Formula & Space group & System & Functional & N(E) within ~0.4 eV of E$_{F}$ [states/eV per atom] \\
\hline
BaCu$_{3}$Ga$_{4}$ & P4/mmm & neutral vacant Cu site (5-fold site), 32-atom cell & DFT (PBE) & 0.434 \\